Calculated properties

zinc blende Al0.75Sc0.25N with As on 2.08% of the anion sites, stress-free, one quasi-random Al36Sc12N47As cell; PBEsol (remark: not checked against measurements); unit-cell dimension a 4.518 Å
antiparallel bilayer of CdCl2 on GaSe midway between AbbA BaC and AbbA CbA stacking, atomic planes listed from the bottom, A/B/C for anions, layers strained to share one in-plane unit cell; r²SCAN+rVV10 (remark: not checked against measurements); energy with respect to the AbbA BaC stacking configuration 13.90 meV per unit cell; van der Waals gap (distance between facing atomic planes) 3.279 Å; potential step (top vacuum minus bottom vacuum) 46.4 mV
rocksalt SrO with 4 Sr replaced by Be in a supercell of 16 formula units, one special quasirandom structure, stress-free, space group P1, pseudo-cubic axes ordered a ≤ b ≤ c; PBEsol (remark: not checked against measurements); length of lattice vector a 4.962 Å; unit-cell dimension b 5.032 Å; c lattice parameter 5.104 Å; Vf.u. 31.61 Å³; maximum deviation of the cell angles from 90° 6.5 deg
Al(Me-amd)(C2H5)2 adsorbed on Al/Cu-terminated η2-CuAl(001) (axes b < c < a), Me-amd: N,N'-dimethylacetamidinate; r²SCAN+rVV10//rev-vdW-DF2 (remark: the same calculation in rev-vdW-DF2 missed its lab check); adsorption energy E_ads (negative = bound) -1.97 eV; reaction energy to form it from solid aluminum and gaseous CH4, NH3 and H2 5.04 eV
hydroxyl-terminated hexagonal La2O3(0001) with a surface OH density of 10.0 nm⁻², band of the antisymmetric deformation of CH3 bonded to Si (6 modes per cell) at the reacting site after the step O-H* + SiMe3(NMe2) → O-SiMe3* + HNMe2, 1.2 nm² supercell; r²SCAN+rVV10 (remark: not checked against measurements; one of several forms of this termination; the product may have lower forms); infrared band strength per cell for out-of-plane polarisation 4.9 km/mol
amorphous oxide with a metal composition of In:Ga:Zn = 2:1:3, O atom (bonded to 2 In and 2 Zn at 1.94 to 2.27 Å), non-defective cell, melt-quench realization 4; HSE06 on r²SCAN geometries (remark: such values missed their lab check; a learned potential made the glass; the sign means little, as η is near 1); ¹⁷O quadrupolar coupling constant C_Q -2.59 MHz
Au on Ru's site in amorphous Ru80P20, mean over sites; RPBE on r²SCAN geometries (remark: the same calculation in r2SCAN missed its lab check; a learned potential made the glass; sites were chosen for an easy hop of the host's atom); vacancy-assisted diffusion activation energy measured from the Ru self-diffusion value (difference of migration barriers, less the binding to the vacancy) -0.76 eV
non-crystalline Ga-Zn oxide of metal composition Ga:Zn = 1:2, O atom (bonded to 1 Ga and 3 Zn at 1.88 to 2.09 Å), non-defective cell, melt-quench realization 6; HSE06 on r²SCAN geometries (remark: such values missed their lab check; a learned potential made the glass); ¹⁷O quadrupolar coupling constant C_Q 1.66 MHz
hydroxylated wurtzite ZnO(0001), with 5.6 bridging OH per nm², surface Zn atom (bonded to 3 O, and to C and Zn of the adsorbate; 1.2 Å below the adsorbate-free surface's top heavy atom) beside intact adsorbed ZnEt2, coverage 0.92 per nm²; r²SCAN ΔSCF on r²SCAN+rVV10 geometries (remark: its lab check passed, but had no case like this; the slab has an unscreened polarization field; the slab's own field lowers the top's lines by roughly 0.2 eV against the substrate's; at best metastable, as a reacted form is lower; a bond of the surface opens); ΔEB(Zn 2p3/2) relative to the substrate line 0.68 eV; initial-state Zn 2p3/2 chemical shift referenced to the substrate signal 0.79 eV
Mo(110)-(2×1) with 0.5 ML of O in threefold hollow sites, Si atom (bonded to 4 O) of intact adsorbed Si(OEt)4, surface coverage 0.89 nm⁻²; PBEsol ΔSCF on r²SCAN+rVV10 geometries (remark: not checked against measurements; at best metastable, as a reacted form is lower); core-level Si 2p3/2 binding-energy shift (relative to Si bonded to 4 O in gaseous Si(OEt)4, after adding the adsorbate-free surface's work function) 0.56 eV
rock salt ZnO with Li on 25% of the cation sites and Ga on 25% of the cation sites, stress-free, one quasi-random Zn24Li12Ga12O48 cell; PBEsol (remark: the same calculation in r2SCAN+rVV10 missed its lab check); E − Ewz 46.7 meV per formula unit
ordered Hf0.5Zr0.5O2 (No. 7), strontium–vacancy defect pair (Sr_Hf–V_O), polar orthorhombic phase, Hf and Zr in alternate (001) planes, charge 0, on the O site with 2 Hf at 2.04 to 2.13 Å and 1 Zr at 2.17 Å, atom: O with 2 Zr at 2.09 to 2.21 Å, 1 Hf at 2.12 Å and 1 Sr at 2.51 Å, 2.5 Å from the defect; PBEsol ΔSCF on r²SCAN geometries (remark: such values missed their lab check); O 1s core-level shift relative to the same site in the perfect crystal -0.55 eV; O 1s core-level shift with respect to the site-averaged pristine bulk value -0.32 eV
polar orthorhombic (Pca21) Hf0.75Zr0.25O2 with Gd on 12.5% of the cation sites and compensating vacancies on 3.12% of the O sites, no applied stress, one SQS realization with cell contents Hf21Zr7Gd4O62; PBEsol; mean strain-clamped static permittivity, electronic plus ionic 24.5; static dielectric constant along the long a axis at fixed strain 21.2; static dielectric constant along b at fixed strain 25.0; low-frequency dielectric constant along [001], the polar axis, at constant strain 27.3
β-Si3N4(0001) with 6.0 NH2 and 6.0 NH per nm², reaction N-H* + SiH2Cl2 → N-SiH2Cl* + HCl (first ligand exchange), 1.50 nm² cell; HSE06-D3(BJ)//r²SCAN+rVV10 (remark: r2SCAN+rVV10 missed its lab check on barriers; the saddle may be that of another motion); E_rev‡, largest minimum-to-saddle rise 0.45 eV
sandwich of non-crystalline Al2O3 between TiN(001) slabs (oxygen content raised by 5.2 atoms per nm²), Ti atom (bonded to 4 N at 1.98 to 2.17 Å and 2 O at 2.15 to 2.22 Å; 3.2 Å from the defect's centre; in the electrode's outer plane) at Al on N's site (2.1 Å into the amorphous Al2O3 from the electrode's outer plane) in a stack; LAK ΔSCF on r²SCAN geometries (remark: atoms' shifts narrowly missed their lab check; one small model of the interface; the stack has a lower, rebuilt form; includes a wider rearrangement of the stack; atoms move off their sites); ΔBE (Ti 2p, same atom, with defect minus without) -0.57 eV
non-crystalline Ga-Zn oxide of metal composition Ga:Zn = 1:1, Ga atom (bonded to 4 O; 3.52 Å from the defect) at interstitial H (charge -1; as a hydroxyl; nearest metals Ga at 2.4 Å, Ga at 2.6 Å, Zn at 2.7 Å, Ga at 2.8 Å and Ga at 2.8 Å); LAK on r²SCAN geometries (remark: such values missed their lab check; a learned potential made the glass; metals trap two of the electrons); ⁷¹Ga quadrupolar coupling constant C_Q 11.9 MHz